{"compound": "c-Si", "system": "substitutional C atom adjacent to a substitutional C atom (CSi–CSi), net spin 1 μB at charge -1 and 0 μB at charge -2", "method": "DD-r2SCAN", "remark": "the pair isn't bound at some charges; such values missed their lab check", "FWHM at 0 K of the luminescence from hole capture by a centre of charge -2 [eV]": 0.12}